Calculated properties

DFT-PBEsol gives TaNbSn(100) surface in I4mm (12.3 Å slab) a theoretical electronic band gap of 0.0 eV. r2SCAN-L gives Au$_{3}$Cu(10-11) surface in P6$_{3}$/mmc (10.1 Å slab) a theoretical electronic band gap of 0.0 eV. Experiment gives bulk Au3Cu (ordered L1_2, Pm-3m) a band gap of 0 eV (metallic, no gap). HISS predicts that BaLa$_{3}$(110) surface in P4/mmm (5.2 Å slab) has a theoretical electronic band gap of 0.0 eV. r2SCAN+rVV10 predicts that a nanosheet of CoC$_{4}$N$_{2}$H$_{4}$Cl$_{2}$ in Cmmm (3-layer) (remark: doubtful: the cells may be in different spin or electronic states, so their differences needn't come from the stated change) has a theoretical electronic band gap of 0.8 eV. DFT-HSE06 predicts that Y$_{6}$CuSe$_{3}$S$_{2}$(010) surface in C2/m (17.8 Å slab) has a theoretical electronic band gap of 0.0 eV. HISS gives a nanosheet of titanium(II) telluride in P4/nmm (3-layer) a theoretical electronic band gap of 0.0 eV. HSE06+D3(BJ) gives Pt2Se3Te in P21/m a theoretical electronic band gap of 0.0 eV. DFT (LDA) predicts that a (110) film of SnAu (about 15 Å thick, with In for the outermost Sn) has a theoretical electronic band gap of 0.0 eV. DFT-r2SCAN predicts that Rh$_{3}$Pd in I4/mmm has a theoretical electronic band gap of 0.0 eV. DFT-HSE06 gives Ta$_{4}$W$_{5}$Mo(110) surface in P4/mmm (9.0 Å slab) a theoretical electronic band gap of 0.0 eV. DFT-PBEsol gives In$_{2}$Ga$_{2}$AlN$_{5}$(100) surface in C2 (7.4 Å slab) a theoretical electronic band gap of 0.4 eV. DFT-HSE06 predicts that LaYSi$_{2}$O$_{7}$ in C2 has a theoretical electronic band gap of 6.4 eV. EV93 predicts that NiCu3Al2 in C2/m has a theoretical electronic band gap of 0.0 eV. DFT-HSE06 gives Ru$_{3}$GeSi$_{2}$(110) surface in P4/mmm (6.2 Å slab) a theoretical electronic band gap of 0.0 eV. DFT-r2SCAN predicts that SrScCuSeTe$_{2}$(110) surface in Cmcm (7.9 Å slab) has a theoretical electronic band gap of 1.3 eV. HSEsol predicts that Ba3EuTi4O10 in I4/mmm has a theoretical electronic band gap of 0.0 eV. PBEsol+DMFT predicts that the (11-20) surface of TiIr2RhAl4 in R-3m (4.3 Å film) (remark: not the ground state) has a theoretical electronic band gap of 0.0 eV. HSE06+D3(BJ) gives a nanosheet of IrSnS$_{4}$ in P2/m (1 ML) (remark: doubtful: the cells may differ in a second way, such as a distortion that only some of them made, so their differences needn't come from the stated change) a theoretical electronic band gap of 0.0 eV. SCAN predicts that K$_{2}$TlPO$_{4}$ in I-42m has a theoretical electronic band gap of 3.6 eV. SCAN predicts that L12 titanium trialuminide in Pm-3m has a theoretical electronic band gap of 0.0 eV. In the lab, TiAl3 (phase not stated) shows a band gap of 0 eV (metallic, no gap). HISS gives cadmium monosulfide in P4$_{2}$/mnm a theoretical electronic band gap of 2.7 eV. As measured, CdS (phase not stated) has a band gap of 2.4 eV (bulk macrocrystals). DFT-HSE06 predicts that MgPtAs in F-43m has a theoretical electronic band gap of 0.0 eV. DFT-HSE06 predicts that Cs$_{2}$MoOCl$_{5}$(100) surface in I4mm (14.3 Å slab) has a theoretical electronic band gap of 2.6 eV. HSE12 gives Pb$_{2}$CdSe$_{3}$ in P-3m1 a theoretical electronic band gap of 1.1 eV. DFT-HSE06 predicts that a (10-10) film of Sc3IrGa2Al3 (about 12 Å thick (on the ordered crystal's own axes), with In for the outermost Ga) has a theoretical electronic band gap of 0.0 eV. DFT (LDA) gives Ti$_{3}$B$_{3}$N(001) surface in Cmcm (7.5 Å slab) a theoretical electronic band gap of 0.0 eV. r2SCAN+D3(BJ) predicts that ScHfIr$_{2}$(100) surface in I4/mmm (8.8 Å slab) has a theoretical electronic band gap of 0.0 eV. DFT-HSE06 gives Rh$_{2}$Co(10-10) surface in P-3m1 (6.8 Å slab) a theoretical electronic band gap of 0.0 eV. HSE12 predicts that MgLa$_{3}$Al in Cmcm has a theoretical electronic band gap of 0.0 eV. r2SCAN+rVV10 predicts that PbGeI4 in C2/m has a theoretical electronic band gap of 2.3 eV. MS-PBEl gives the (101) surface of YTi2Rh3 in P4/mmm (8.8 Å film) a theoretical electronic band gap of 0.0 eV. DFT-HSE06 predicts that Sn$_{3}$SiGe$_{2}$N$_{8}$ in Cm has a theoretical electronic band gap of 2.1 eV.